## Ag3 K1 Rb2 Sb2 (R-3m, no. 166)
DFT-PBEsol results
electron band mass: 0.31 m₀

## Hg2 Mg4 S2 Se1 Te3 (Cm, no. 8)
DFT-PBEsol results
remark: doubtful: the gap is so narrow that the bands may be inverted
electron band mass: 0.06 m₀

## Be1 Hg3 S4 (P-43m, no. 215), at p = 2 GPa
DFT-HSE06 results
electron band mass: 0.15 m₀

## Ba2 O8 Si3 (P2<sub>1</sub>, no. 4), under biaxial strain of -1.5% in the (001) plane
DFT-r2SCAN results
electron band mass: 0.47 m₀